crystal & space group & system & lab value & functional & remark & total (electronic + ionic) dielectric constant \\
\hline
AlB4N5 & No. 44 & - & - & PBEsol & - & 8.2 \\
KCaBi & No. 129 & - & - & r2SCAN & - & 12.6 \\
Mg2Cd2Zn2SeS5 & No. 1 & - & - & PBEsol & - & 8.6 \\
SrCoO6Br & No. 149 & uniaxial [0001] strain of +1% & - & PBEsol & doubtful & 13.3 \\
YAP (yttrium monoaluminate) & - & uniaxial [100] strain of +2.4% & unstrained YAlO3 (orthorhombic, Pnma): static permittivity 16 (at 1 MHz) & r2SCAN+D3(BJ) & - & 16.3 \\
BaSrHf2O6 & No. 146 & +0.75% shear, axes [0001] and [11-20] & - & PBEsol & - & 13.9 \\
AsSe4SF & No. 1 & - & - & r2SCAN+D3(BJ) & doubtful & 7.8 \\
AgIO3 & R3m & - & - & PBEsol & - & 12.9 \\
CaO & P63/mmc & +0.75% biaxial strain in the (0001) plane & unstrained CaO (NaCl type, Fm-3m): static permittivity 12 & PBEsol & - & 14.5 \\
Cs2TiBr5I & No. 107 & (110) plane strained biaxially by -1% & - & r2SCAN & - & 7.4 \\
CsK2Rb2F5 & No. 12 & - & - & PBEsol & - & 7.8 \\
Al5P2Sb3 & No. 119 & - & - & PBEsol & doubtful & 12.7 \\